Computed values

aluminium (space group Fm-3m, cubic), under (001)[100] shear, all other stress components relaxed by r2SCAN (remark: past the first instability in r2SCAN) → bond length d of the most stretched Al–Al pair at a shear strain of 17.5% 3.161 Å, bond length d of the most stretched Al–Al pair at a shear strain of 19.2% 3.209 Å, bond length d of the most stretched Al–Al pair at a shear strain of 21% 3.258 Å